Formula & System & Method & Remark & Transition level above valence band of 4H-SiC (-1/-2) [eV] \\
\hline
carbon interstitial (C_i) in the vicinity of the SiO$_2$–4H-SiC(1$\bar{1}$00) interface & 6.2 Å into 4H-SiC from interface 2, configuration with 1 C + 2 Si neighbours in the +2 state and 4 Si neighbours in the -2 state & HISS & one site in one model; the defect moves or rebonds away from this site; its depth differs with its charge; the same calculation in HSE06 missed its lab check & 3.28 \\